AcAmN$_{2}$ (#166) was studied in DFT (r2SCAN), where its n(Am 5f) per atom summed over filled states equals 6.3, its americium 5f band centre (filled states only, Fermi level at zero) equals -0.85 eV, its n(N 2p) per atom summed over filled states equals 3.9 and its nitrogen 2p band centre (filled states only, Fermi level at zero) equals -2.30 eV.

Pd$_{8}$Au$_{2}$Ge (#12) was studied in DFT (r2SCAN), where its n(Pd 4d) per atom summed over filled states equals 9.3, its palladium 4d band centre (filled states only, Fermi level at zero) equals -2.41 eV, its n(Au 5d) per atom summed over filled states equals 9.7, its gold 5d band centre (filled states only, Fermi level at zero) equals -3.91 eV, its n(Ge 4s) per atom summed over filled states equals 1.4 and its germanium 4s band centre (filled states only, Fermi level at zero) equals -9.28 eV.

Within r2SCAN+rVV10, Rb$_{5}$AuAs$_{2}$ (#194) is found to have a n(As 4p) per atom summed over filled states of 4.6 and a normalized first moment of the occupied As 4p projected density of states about the VBM of -1.04 eV.

RbFeCl3·2H2O (Pcca) was studied in r2SCAN+U, where its n(Rb 4p) per atom summed over filled states equals 6.0, its normalized first moment of the occupied Rb 4p projected density of states about the VBM equals -9.99 eV, its n(Fe 3d) per atom summed over filled states equals 6.2, its normalized first moment of the occupied Fe 3d projected density of states about the VBM equals -3.31 eV, its n(O 2p) per atom summed over filled states equals 5.0 and its normalized first moment of the occupied O 2p projected density of states about the VBM equals -5.59 eV.

Within DFT (r2SCAN), La$_{2}$Pd$_{4}$Ge$_{3}$Sb (#115) is found to have a n(Ge 4s) per atom summed over filled states of 1.4, a germanium 4s band centre (filled states only, Fermi level at zero) of -8.69 eV, a n(Ge 4p) per atom summed over filled states of 2.8, a germanium 4p band centre (filled states only, Fermi level at zero) of -3.07 eV, a n(Sb 5s) per atom summed over filled states of 1.5 and an antimony 5s band centre (filled states only, Fermi level at zero) of -9.98 eV.

Sc$_{3}$Mg$_{2}$Pd (#65) was studied in DFT (r2SCAN), where its n(Sc 3d) per atom summed over filled states equals 2.0, its scandium 3d band centre (filled states only, Fermi level at zero) equals -1.40 eV, its n(Pd 4d) per atom summed over filled states equals 9.3 and its palladium 4d band centre (filled states only, Fermi level at zero) equals -3.66 eV.

LaCoRuGe$_{2}$ (#119) was studied in DFT (r2SCAN), where its n(La 5d) per atom summed over filled states equals 2.1, its lanthanum 5d band centre (filled states only, Fermi level at zero) equals -2.80 eV, its n(La 4f) per atom summed over filled states equals 0.2, its lanthanum 4f band centre (filled states only, Fermi level at zero) equals -1.92 eV, its n(Co 3d) per atom summed over filled states equals 8.0 and its cobalt 3d band centre (filled states only, Fermi level at zero) equals -1.59 eV.

Sc$_{2}$Ir$_{5}$Sb (#55) was studied in DFT (r2SCAN), where its n(Sc 3d) per atom summed over filled states equals 1.9, its scandium 3d band centre (filled states only, Fermi level at zero) equals -2.94 eV, its n(Ir 5d) per atom summed over filled states equals 8.0, its iridium 5d band centre (filled states only, Fermi level at zero) equals -2.93 eV, its n(Sb 5s) per atom summed over filled states equals 1.5 and its antimony 5s band centre (filled states only, Fermi level at zero) equals -11.07 eV.

Within DFT (r2SCAN), Ba2ZnSi2O7 (C2/c) is found to have a n(Ba 5p) per atom summed over filled states of 5.9, a normalized first moment of the occupied Ba 5p projected density of states about the VBM of -10.28 eV, a n(Zn 3d) per atom summed over filled states of 9.9, a normalized first moment of the occupied Zn 3d projected density of states about the VBM of -3.75 eV, a n(Si 3p) per atom summed over filled states of 0.9 and a normalized first moment of the occupied Si 3p projected density of states about the VBM of -3.83 eV.

Within DFT (r2SCAN), Sr$_{2}$Ir(OH)$_{8}$ (#14) is found to have a n(Ir 5d) per atom summed over filled states of 6.7, a normalized first moment of the occupied Ir 5d projected density of states about the VBM of -3.00 eV, a n(O 2p) per atom summed over filled states of 5.1, a normalized first moment of the occupied O 2p projected density of states about the VBM of -4.11 eV, a n(H 1s) per atom summed over filled states of 0.3 and a normalized first moment of the occupied H 1s projected density of states about the VBM of -6.91 eV.

Within r2SCAN+rVV10, Zn$_{2}$SbBr (#122) is found to have a n(Zn 3d) per atom summed over filled states of 10, a normalized first moment of the occupied Zn 3d projected density of states about the VBM of -6.67 eV, a n(Sb 5s) per atom summed over filled states of 1.8, a normalized first moment of the occupied Sb 5s projected density of states about the VBM of -8.61 eV, a n(Sb 5p) per atom summed over filled states of 4.5 and a normalized first moment of the occupied Sb 5p projected density of states about the VBM of -1.49 eV.

Within DFT (r2SCAN), SrMgNi (#71) is found to have a n(Ni 3d) per atom summed over filled states of 9.2 and a nickel 3d band centre (filled states only, Fermi level at zero) of -1.32 eV.

Within DFT (r2SCAN), Ba$_{2}$PdCrO$_{6}$ (#164) is found to have a n(O 2p) per atom summed over filled states of 5.0 and a normalized first moment of the occupied O 2p projected density of states about the VBM of -3.15 eV.

C$_{10}$H$_{22}$Cl$_{2}$CuN$_{2}$ (#5) was studied in r2SCAN+rVV10, where its n(C 2p) per atom summed over filled states equals 3.0, its normalized first moment of the occupied C 2p projected density of states about the VBM equals -5.33 eV, its n(Cl 3p) per atom summed over filled states equals 5.6 and its normalized first moment of the occupied Cl 3p projected density of states about the VBM equals -1.93 eV.

Within DFT (r2SCAN), Na$_{3}$Pt$_{9}$B$_{5}$ (#63) is found to have a n(Pt 5d) per atom summed over filled states of 8.9, a platinum 5d band centre (filled states only, Fermi level at zero) of -4.10 eV, a n(B 2p) per atom summed over filled states of 2.6 and a boron 2p band centre (filled states only, Fermi level at zero) of -5.23 eV.

UNp$_{2}$O$_{6}$ (#71) was studied in r2SCAN+U, where its n(U 6d) per atom summed over filled states equals 1.4, its normalized first moment of the occupied U 6d projected density of states about the VBM equals -5.11 eV, its n(U 5f) per atom summed over filled states equals 2.7, its normalized first moment of the occupied U 5f projected density of states about the VBM equals -1.19 eV, its n(Np 6d) per atom summed over filled states equals 1.3 and its normalized first moment of the occupied Np 6d projected density of states about the VBM equals -5.07 eV.

Within DFT (r2SCAN), Y4Al3 (P6/mmm) is found to have a n(Y 4d) per atom summed over filled states of 2.1, an yttrium 4d band centre (filled states only, Fermi level at zero) of -1.18 eV, a n(Al 3p) per atom summed over filled states of 2.3 and an aluminum 3p band centre (filled states only, Fermi level at zero) of -2.28 eV.

TlMn$_{3}$Br$_{8}$ (#166) was studied in r2SCAN+U+rVV10, where its n(Tl 6s) per atom summed over filled states equals 1.6, its thallium 6s band centre (filled states only, Fermi level at zero) equals -5.09 eV, its n(Tl 6p) per atom summed over filled states equals 1.3, its n(Mn 3d) per atom summed over filled states equals 5.2, its manganese 3d band centre (filled states only, Fermi level at zero) equals -4.36 eV and its n(Br 4p) per atom summed over filled states equals 5.5.

Within r2SCAN+U, LiCeSn$_{2}$Br$_{8}$ (#10) is found to have a n(Ce 5d) per atom summed over filled states of 1.6, a n(Ce 4f) per atom summed over filled states of 1.2, a normalized first moment of the occupied Ce 4f projected density of states about the VBM of -0.11 eV, a n(Sn 5s) per atom summed over filled states of 2.0, a normalized first moment of the occupied Sn 5s projected density of states about the VBM of -5.03 eV and a n(Sn 5p) per atom summed over filled states of 1.4.

PMCA Cu$_{2}$ZnSnS$_{4}$ was studied in DFT (r2SCAN), where its n(Sn 5p) per atom summed over filled states equals 1.9, its n(S 3p) per atom summed over filled states equals 4.9 and its normalized first moment of the occupied S 3p projected density of states about the VBM equals -4.21 eV.

Within DFT (r2SCAN), Y3Pt3Ga8 (C2/m) is found to have a n(Ga 4p) per atom summed over filled states of 2.2 and a gallium 4p band centre (filled states only, Fermi level at zero) of -3.76 eV.

Within r2SCAN+rVV10, Ta3SeBr4Cl3 (P3m1) is found to have a n(Cl 3p) per atom summed over filled states of 5.2 and a normalized first moment of the occupied Cl 3p projected density of states about the VBM of -5.12 eV.

pyrite-type PbO$_{2}$ was studied in DFT (r2SCAN), where its n(Pb 6s) per atom summed over filled states equals 1.0, its lead 6s band centre (filled states only, Fermi level at zero) equals -6.84 eV, its n(Pb 6p) per atom summed over filled states equals 0.9, its lead 6p band centre (filled states only, Fermi level at zero) equals -3.16 eV, its n(O 2p) per atom summed over filled states equals 4.9 and its oxygen 2p band centre (filled states only, Fermi level at zero) equals -1.83 eV.

Within r2SCAN+U, CsLaCuF$_{6}$ (#74) is found to have a n(Cu 3d) per atom summed over filled states of 9.1, a normalized first moment of the occupied Cu 3d projected density of states about the VBM of -2.61 eV, a n(F 2p) per atom summed over filled states of 5.6 and a normalized first moment of the occupied F 2p projected density of states about the VBM of -2.62 eV.

LaZrZn2 (P4/mmm) was studied in DFT (r2SCAN), where its n(La 5d) per atom summed over filled states equals 2.7, its lanthanum 5d band centre (filled states only, Fermi level at zero) equals -1.58 eV, its n(La 4f) per atom summed over filled states equals 0.2, its lanthanum 4f band centre (filled states only, Fermi level at zero) equals -0.99 eV, its n(Zr 4d) per atom summed over filled states equals 3.5 and its zirconium 4d band centre (filled states only, Fermi level at zero) equals -1.65 eV.

Sc$_{4}$BSe$_{3}$ (#65) was studied in DFT (r2SCAN), where its n(Sc 3d) per atom summed over filled states equals 1.8, its scandium 3d band centre (filled states only, Fermi level at zero) equals -2.90 eV, its n(B 2p) per atom summed over filled states equals 2.9, its boron 2p band centre (filled states only, Fermi level at zero) equals -1.43 eV, its n(Se 4p) per atom summed over filled states equals 4.8 and its selenium 4p band centre (filled states only, Fermi level at zero) equals -4.54 eV.

Cs$_{2}$KBi$_{2}$Br$_{9}$ (#164) was studied in r2SCAN+rVV10, where its n(Cs 5p) per atom summed over filled states equals 6.0, its normalized first moment of the occupied Cs 5p projected density of states about the VBM equals -7.11 eV, its n(K 3p) per atom summed over filled states equals 6.0, its normalized first moment of the occupied K 3p projected density of states about the VBM equals -13.23 eV, its n(Bi 6s) per atom summed over filled states equals 2.0 and its normalized first moment of the occupied Bi 6s projected density of states about the VBM equals -9.48 eV.

Within DFT (r2SCAN), MgInGa (#216) is found to have a n(Ga 4p) per atom summed over filled states of 2.9 and a gallium 4p band centre (filled states only, Fermi level at zero) of -3.12 eV.

Within DFT (r2SCAN), BaHAsO$_{4}$·H$_{2}$O (#61) is found to have a n(As 4p) per atom summed over filled states of 1.2, a normalized first moment of the occupied As 4p projected density of states about the VBM of -3.95 eV, a n(O 2p) per atom summed over filled states of 5.1 and a normalized first moment of the occupied O 2p projected density of states about the VBM of -2.10 eV.

Sr$_{2}$PtSn$_{3}$ (#69) was studied in DFT (r2SCAN), where its n(Pt 5d) per atom summed over filled states equals 9.3, its platinum 5d band centre (filled states only, Fermi level at zero) equals -2.88 eV, its n(Sn 5s) per atom summed over filled states equals 1.5, its tin 5s band centre (filled states only, Fermi level at zero) equals -7.53 eV, its n(Sn 5p) per atom summed over filled states equals 3.2 and its tin 5p band centre (filled states only, Fermi level at zero) equals -2.44 eV.

Within DFT (r2SCAN), Mg$_{3}$Pt$_{12}$Sb (#123) is found to have a n(Pt 5d) per atom summed over filled states of 9.1, a platinum 5d band centre (filled states only, Fermi level at zero) of -3.34 eV, a n(Sb 5s) per atom summed over filled states of 1.7, an antimony 5s band centre (filled states only, Fermi level at zero) of -9.96 eV, a n(Sb 5p) per atom summed over filled states of 3.0 and an antimony 5p band centre (filled states only, Fermi level at zero) of -5.79 eV.

Within r2SCAN+U, TiW(PO$_{4}$)$_{3}$ (#161) is found to have a n(Ti 3d) per atom summed over filled states of 1.9, a normalized first moment of the occupied Ti 3d projected density of states about the VBM of -5.46 eV, a n(W 5d) per atom summed over filled states of 3.2, a normalized first moment of the occupied W 5d projected density of states about the VBM of -5.60 eV, a n(P 3p) per atom summed over filled states of 1.0 and a normalized first moment of the occupied P 3p projected density of states about the VBM of -6.83 eV.